compound, symmetry, method, directionally averaged hole effective mass (harmonic mean) [m_e]
Mg3ZnSTe3, R3m, DFT (r2SCAN), 0.394